CsCaSb (P4/nmm)
functional: HSE06
calculated energy band gap: 2.35 eV